Calculated properties

We ran r²SCAN with HSE06's shift on a-Ge–Si–Te (5 at.% Ge, 5 at.% Si and 90 at.% Te) (remark: a learned potential made the glass) and found that its refractive index at 1550 nm is 4.565.
When amorphous Al49Hf39La12 oxide is calculated with r²SCAN+rVV10 (remark: a learned potential made the glass), the density is 6.431 g/cm³, the Young's modulus is 144 GPa, the mean coordination of the cations is 5.60, the mean bond length is 2.054 Å and the formation energy is -3.52 eV/atom.